Calculated properties

The (001) surface of VPd2NiGe2 [P-4m2] (6.6 Å film) was studied in HSE06 (remark: doubtful: it includes the strain energy of another functional's geometry), where its E_surf equals 0.8 J/m2. B_Si (site 1 of 2) in keatite (silicon dioxide) [P4₃2₁2, no. 96] (1 out of 12) was studied in vdW-DF-cx+SOC, where its net spin magnetization integrated over the cell equals 1 μB, its max. atomic spin moment m_s equals 0.340 μB and its maximum absolute m_orb over all atomic sites equals 0.002 μB. A neutral B interstitial in Co6BSi2 [P-62m] (27-atom cell) was studied in OFR2, where its electronic DOS in a window of about ±0.4 eV centered on the Fermi energy equals 0.899 states/eV per atom, its spin polarisation in the vicinity of the Fermi level equals -46.13 %, its net spin magnetization integrated over the cell equals 14.43 μB and its max. atomic spin moment m_s equals 1.022 μB. V_Ti⁰ (15-fold site) in Ti₄Al₃ [Cmmm, no. 65] (Al-rich environment, 28 atoms per supercell) was studied in MS1 (remark: doubtful: it includes the strain energy of another functional's geometry), where its formation enthalpy equals 3.0 eV. ScZrSnC (112̄0) [P6₃mc, no. 186] (5.0 Å thin film) was studied in PBEsol, where its work function Φ equals 3.3 eV. The (100) surface of CdZn4S2Se3 [Imm2] (7.9 Å film) was studied in r2SCAN, where its E_surf equals 0.4 J/m2. Within HSE06, Au substituting for Cu in Ti4Rh5Cu [P4/mmm] (1 in 4) (remark: doubtful: it includes the strain energy of another functional's geometry) is found to have a substitution energy E_sub of 0.4 eV. Within HSEsol, V_Se⁰ (site 2 of 4) in Hf₄SSe₄Te₃ [P1, no. 1] (24 atoms per supercell) is found to have an electronic DOS in a window of about ±0.4 eV centered on the Fermi energy of 0.234 states/eV per atom. Within rVV10, S_Sn⁰ (site 1 of 2) in TiSn₂PtS₈ [P2/m, no. 10] (vs. pure elements, 24 atoms/cell) is found to have a formation enthalpy of 2.6 eV. Cu₃VSTe₃ [R3m, no. 160] was studied in PBEsol, where its enthalpy of formation equals -0.3 eV/atom. A (110) film of MgNbCo2 (about 11 Å thick, with Ga for the outermost Mg) was studied in r2SCAN (remark: doubtful), where its work function Φ equals 4.4 eV. A neutral As vacancy (site 2 of 3) in Sr2AgCu3As4 [P-4m2] (30-atom cell) was studied in r2SCAN, where its average outward breathing displacement of the defect's nearest neighbours equals 0.089 Å and its displacement d_max of the most displaced host atom equals 0.145 Å.